Calculated properties

Within HSE06 hybrid DFT, Mg<sub>2</sub>MnI<sub>4</sub>Br<sub>2</sub> (C2/m, no. 12) is found to have a net moment of 0.56 μB per atom.
Within WC, Ag<sub>4</sub>Cu<sub>2</sub>Ni<sub>3</sub> (Cm, no. 8) is found to have a net moment of 0.08 μB per atom.
The (001) surface of MnAu5Cu6 (Immm) (11.8 Å film) was studied in r2SCAN meta-GGA, where its net moment equals 0.36 μB per atom.
Within HSE06 hybrid DFT, La2FeCoO6 (R-3) is found to have a net moment of 0.50 μB per atom.
the (11-20) Ru<sub>4</sub>Rh<sub>3</sub>Ni surface (P-6m2, no. 187) (thickness t = 5.4 Å) was studied in HSE06 hybrid DFT, where its net moment equals 0.81 μB per atom.
Ba<sub>2</sub>CoN<sub>2</sub> (I4/mmm, no. 139) was studied in DFT (PBEsol), where its net moment equals 0.20 μB per atom.
Cs2MnI6 (Fm-3m) was studied in MS0, where its net moment equals 0.33 μB per atom.
Within r2SCAN meta-GGA, MnCo<sub>3</sub>B<sub>2</sub> (Fmm2, no. 42) is found to have a net moment of 1.10 μB per atom.
The (100) surface of ScMnSi (P4/nmm) (9.4 Å film) was studied in DFT (PBEsol), where its net moment equals 0.64 μB per atom.
La7NdRh2Ag6 (Fmm2, orthorhombic) was studied in HISS, where its net moment equals 0.07 μB per atom.
Within optPBE-vdW, a (010)-oriented film of Ti<sub>4</sub>Fe<sub>2</sub>As<sub>3</sub> (~11 Å thick ({10-10} of the parent hexagonal lattice), outermost Ti replaced by Nb) is found to have a net moment of 0.38 μB per atom.
Mg<sub>4</sub>Sc<sub>4</sub>CoNi (Cmmm, no. 65) was studied in r2SCAN meta-GGA, where its net moment equals 0.15 μB per atom.
TaCo<sub>2</sub>Te<sub>3</sub> (P2<sub>1</sub>/m, no. 11) was studied in SOGGA, where its net moment equals 0.34 μB per atom.
Within r2SCAN meta-GGA, BaSrCu6O8 (Immm) (remark: doubtful) is found to have a net moment of 0.12 μB per atom.
A (11-20)-oriented film of IrCo<sub>2</sub>Ni (thickness ≈ 8 Å, Rh substituted for the outermost Co) was studied in HISS, where its net moment equals 1.33 μB per atom.
Within HSE06 hybrid DFT, Fe3Co3Pt2Ni2 (P4mm) is found to have a net moment of 1.77 μB per atom.
Within r2SCAN meta-GGA, the (001) MnSe<sub>2</sub>O<sub>5</sub> surface (C2/c, no. 15) (thickness t = 10.2 Å) is found to have a net moment of 0.62 μB per atom.
Ti<sub>4</sub>Cu<sub>5</sub>Ag (Cmmm, no. 65) was studied in r2SCAN meta-GGA, where its net moment equals 0.29 μB per atom.
Within HSE06 hybrid DFT, a (10-10) film of GdPdAl (about 12 Å thick, with Lu for the outermost Gd) is found to have a net moment of 1.64 μB per atom.
Within vdW-DF2, a 2D form of TlCrO<sub>2</sub>Cl<sub>2</sub> (Pmm2, no. 25) (2-layer) is found to have a net moment of 0.50 μB per atom.
Within DFT (PBEsol), the (101) MnFe<sub>2</sub>Ni<sub>3</sub> surface (P4/nmm, no. 129) (thickness t = 9.9 Å) is found to have a net moment of 1.69 μB per atom.
Within r2SCAN meta-GGA, the (110) surface of PuRu (Pm-3m) (9.4 Å film) (remark: doubtful) is found to have a net moment of 2.13 μB per atom.
Within PBEsol+U, a (100) film of LaSnO (about 10 Å thick (on the ordered crystal's own axes), with Gd for the outermost La) is found to have a net moment of 0.94 μB per atom.
the (110) FeCo<sub>2</sub>Al<sub>3</sub> surface (P4/mmm, no. 123) (thickness t = 8.0 Å) was studied in r2SCAN meta-GGA, where its net moment equals 0.56 μB per atom.